{"compound": "glassy InGaZnO4", "system": "H atom (neighbours Zn at 1.60 Å (which has 3 O), Zn at 1.86 Å (4 O); nearest O at 2.62 and 2.88 Å) at an O vacancy holding one H (charge -1; as H on metal; the missing O was bonded to 1 Ga and 3 Zn; nearest metals Zn at 1.8 Å, Zn at 1.9 Å, Zn at 2.0 Å, Ga at 3.0 Å and In at 3.3 Å)", "method": "HSE06 on r²SCAN geometries", "remark": "such values missed their lab check, which had only other elements; a learned potential made the glass; it may ionize in a larger cell; metals trap two of the electrons, and in HSE06 such forms are almost never as stable as charge +1", "quadrupole coupling C_Q of ²H [MHz]": 0.051, "field-gradient asymmetry η": 0.46}